Computed values

With HSE06, we obtain for a neutral missing strontium atom (V_Sr) in SrMg2ScAu4 (space group R-3m, No. 166) (calculated in a cell of 32 atoms) a density of electronic states g(E) within roughly 0.4 eV on either side of the Fermi level of 0.436 states/eV per atom.
Calculations on FeCoNi2 (space group P-3m1, No. 164) with r2SCAN yield a lattice constant a of 2.488 Å, a lattice constant c of 8.127 Å, a theoretical density of 8.852 g/cm³, a mean nearest-neighbour distance of 2.477 Å and a shortest nearest-neighbor distance of 2.473 Å.
With r2SCAN, we obtain for a KNaSmTaO5(100) slab (space group P4/nmm, No. 129) (11.3 Å thick) a maximum local spin moment of 5.002 Bohr magnetons.
Calculations on NaCu4S4 (space group P-3m1, No. 164) with r2SCAN yield a density of electronic states g(E) within roughly 0.4 eV on either side of the Fermi level of 0.269 states/eV per atom.
With WC, we obtain for Be2HgZnSe4 (space group Cm) (remark: doubtful: it includes the strain energy of another functional's geometry) an E_f of -0.55 eV per atom.
With PBEsol, we obtain for a CsZnAs(11-20) slab (space group P-6m2, No. 187) (8.4 Å thick) an electron affinity (EA) of 2.17 eV.
Calculations on a ScHfIrPd(110) slab (space group F-43m, No. 216) (9.2 Å thick) with HSE06 (remark: doubtful) yield a density of electronic states g(E) within roughly 0.2 eV on either side of the Fermi level of 0.448 states/eV per atom.
Calculations on a TiV2(10-10) slab (space group P6_3/mmc, No. 194) (13.0 Å thick) with r2SCAN+D3(BJ) yield a density of electronic states g(E) within roughly 0.2 eV on either side of the Fermi level of 1.633 states/eV per atom.